Crystal & Symmetry & Method & Electrons per atom (filled shells, Pd 4d) & Band centre from the Fermi level (filled shells, Pd 4d) [eV] & Electrons per atom (filled shells, Ag 4d) & Band centre from the Fermi level (filled shells, Ag 4d) [eV] & Electrons per atom (filled shells, Au 5d) & Band centre from the Fermi level (filled shells, Au 5d) [eV] \\
\hline
Au$_2$Ag$_3$Pd$_2$ & C2/m & DFT-r2SCAN & 9.5 & -2.13 & 9.9 & -4.52 & 9.8 & -4.21 \\